Simulation summary

When a Ga atom (bonded to 4 O; 3.80 Å from the defect) at interstitial H (charge -1; as a hydroxyl; nearest metals Ga at 2.5 Å, In at 2.6 Å, In at 2.8 Å, In at 2.8 Å and In at 3.1 Å) in amorphous InGaZnO4 of low density (5.24 g/cm³) is calculated with HSE06 on r2SCAN geometries (remark: such values missed their lab check; a learned potential made the glass; metals trap two of the electrons, and in HSE06 such forms are almost never as stable as charge +1), the ⁷¹Ga quadrupole coupling constant (C_Q) is -14.1 MHz. When a Ga atom (bonded to 6 O; to 5 O without the defect; 3.41 Å from the defect) at an O vacancy holding one H (charge +1; as H on metal; the missing O was bonded to 3 Ga; nearest metals Ga at 1.7 Å, Ga at 1.8 Å, Ga at 2.4 Å, Ga at 3.0 Å and Ga at 3.1 Å) in amorphous-phase Ga2O3 is calculated with HSE06 on r2SCAN geometries (remark: such values missed their lab check; a learned potential made the glass; includes a lasting rearrangement of the glass), the ⁷¹Ga quadrupole coupling constant (C_Q) is 15.1 MHz.